First-principles data

crystal; case; functional; remark; result
additional B atom in a-WSi₂; in one cell, at the highest saddle of the easiest endless path, with nearby atoms Si 1.96, Si 2.03, W 2.16, W 2.28, W 2.50 Å away, without zero-point energy; PBEsol on rescaled r2SCAN geometries; "not checked against measurements; for H in metallic glasses such barriers are mostly above the measured ones; a learned potential made the glass"; activation energy of permeation (per atom, from α-rhombohedral B) 1.67 eV
additional O atom in a-Cu₅₀Zr₅₀; average over simulation cells, zero-point energy not included; r2SCAN; "not checked against measurements; for H in metallic glasses such barriers are mostly above the measured ones; a learned potential made the glass"; activation energy of permeation (per atom, from triplet O2 gas) -3.98 eV
additional H atom in a-Ru₃₇Ta₃₇N₂₆; single-cell result, rate-determining transition state of the easiest path percolating through the periodic cell, local environment Ru 1.68, Ru 1.69, Ta 1.89 Å, without zero-point energy; PBEsol on rescaled r2SCAN geometries; "not checked against measurements; for H in metallic glasses such barriers are mostly above the measured ones; a learned potential made the glass"; "activation energy of permeation (per atom, from H2 gas) 0.34 eV; activation energy of diffusion 0.83 eV"
additional F atom in a-Ru₇₀Ta₃₀; in one cell, at the highest saddle of the easiest endless path, with nearby atoms Ru 2.06, Ta 2.07, Ru 2.17, Ta 2.61 Å away, without zero-point energy; r2SCAN; "not checked against measurements; an unconverged hop may be higher; for H in metallic glasses such barriers are mostly above the measured ones; a learned potential made the glass"; "activation energy of permeation (per atom, from F2 gas) -0.36 eV; activation energy of diffusion 1.77 eV"
additional Cl atom in a-Ta₅₀C₂₅N₂₅; average over simulation cells, zero-point energy not included; PBEsol on rescaled r2SCAN geometries; "not checked against measurements; for H in metallic glasses such barriers are mostly above the measured ones; a learned potential made the glass"; activation energy of permeation (per atom, from Cl2 gas) 3.56 eV
an extra N atom in amorphous W64B20N16; in one cell, at the highest saddle of the easiest endless path, with nearby atoms W 1.98, W 2.00, W 2.12 Å away, without zero-point energy; r2SCAN; "not checked against measurements; a cell of the glass isn't fully settled; the settled glass's own saddles weren't calculated, which makes the barrier unsure; exchange with the host's own atoms wasn't searched, and may be easier; for H in metallic glasses such barriers are mostly above the measured ones; a learned potential made the glass"; activation energy of permeation (per atom, from N2 gas) 1.24 eV
additional He atom in a-MoN; in one cell, at the highest saddle of the easiest endless path, with nearby atoms Mo 1.83, N 1.84, N 1.96, N 1.99, Mo 2.27 Å away, without zero-point energy; RPBE on rescaled r2SCAN geometries; "not checked against measurements; a lower path may have been missed; for H in metallic glasses such barriers are mostly above the measured ones; a learned potential made the glass"; "activation energy of permeation (per atom, from He gas) 3.79 eV; activation energy of diffusion 2.56 eV"
additional Ar atom in a-Ta₃₆Si₁₄N₅₀; in one cell, at the highest saddle of the easiest endless path, with nearby atoms N 2.45, N 2.46, Ta 2.52, N 2.54, N 2.56, Ta 2.58, Ta 2.64, Ta 3.09 Å away, without zero-point energy; RPBE on rescaled r2SCAN geometries; "not checked against measurements; the chain of hops may not join up in DFT; for H in metallic glasses such barriers are mostly above the measured ones; a learned potential made the glass"; activation energy of permeation (per atom, from Ar gas) 8.18 eV
additional H atom in a-Ta₄N; one supercell, highest-energy transition state of the easiest percolating path, with Ta atoms at 1.89, 1.90 and 1.92 Å, ZPE not included; PBEsol on rescaled r2SCAN geometries; "not checked against measurements; for H in metallic glasses such barriers are mostly above the measured ones; a learned potential made the glass"; "activation energy of permeation (per atom, from H2 gas) 0.00 eV; activation energy of diffusion 0.59 eV"
additional C atom in a-TaC; one cell, highest-energy saddle of the lowest-barrier percolating path, nearby atoms: C 1.46 Å, Ta 2.01 Å, Ta 2.04 Å, Ta 2.11 Å, ZPE omitted; PBEsol on rescaled r2SCAN geometries; "not checked against measurements; a cell of the glass isn't fully settled; the settled glass's own saddles weren't calculated, which makes the barrier unsure; the chain of hops may not join up in DFT; exchange with the host's own atoms wasn't searched, and may be easier; for H in metallic glasses such barriers are mostly above the measured ones; a learned potential made the glass"; activation energy of permeation (per atom, from diamond) 2.77 eV
additional F atom in a-Ti₄₇N₃₃O₂₀; one supercell, highest-energy transition state of the easiest percolating path, with Ti atoms at 1.94, 1.97 and 2.01 Å, ZPE not included; r2SCAN; "not checked against measurements; the glass itself settled at a saddle, which makes this unsure; for H in metallic glasses such barriers are mostly above the measured ones; a learned potential made the glass"; activation energy of permeation (per atom, from F2 gas) -2.06 eV
additional Cl atom in a-Ta₄N; in one cell, at the highest saddle of the easiest endless path, with nearby atoms Ta 2.30, Ta 2.30, Ta 2.41, Ta 2.51, Ta 2.79, Ta 2.80 Å away, without zero-point energy; PBEsol on rescaled r2SCAN geometries; "not checked against measurements; for H in metallic glasses such barriers are mostly above the measured ones; a learned potential made the glass"; activation energy of permeation (per atom, from Cl2 gas) 2.72 eV